Compound, Symmetry, Theory, Density of states within about 0.2 eV of the Fermi energy [states/eV per atom]
tetragonal CrWV₂Ta₂, "P4mm, no. 99", HISS, 0.834